DFT results

[r²SCAN+rVV10] Bi2Se2Cl7 in P4/n: conduction-band density-of-states effective mass = 8.0 m_0, effective density of states for electrons at T = 300 K = 5.7e+20 cm^-3, energy distance from the lowest conduction band to the next = 0.00 eV, hole effective mass m_p* = 7.7 m_0, hole density-of-states effective mass = 13 m_0, effective valence band density of states (300 K) = 1.1e+21 cm^-3
[r²SCAN] BaCuTeO6 in P312: hull distance = 67 meV atom⁻¹, cohesive energy (E_coh) = 4.21 eV atom⁻¹, density = 5.32 g/cm3, DFT+SOC formation energy = -1.400 eV atom⁻¹
[r²SCAN] Li-Pd-Pb compound Li2PdPb2 in Fddd: first-neighbor distance r(Pd–Pb) = 2.72 angstrom, first-neighbor distance r(Li–Pd) = 2.80 angstrom
[r²SCAN] ScPSe in Pnma: g(E_F) = 0.037 per eV per atom